DFT results

formula, space group, theory, result
VCoSi4, R-3m, SevenNet-l3i5 (machine-learned potential), elastic constant C11 169.9 GPa; elastic constant C12 151.0 GPa; elastic constant C13 114.8 GPa; elastic constant C33 321.8 GPa; elastic constant C44 107.8 GPa
SnSiO4, F-43m, RPBE, theoretical minimum direct energy gap 3.061 eV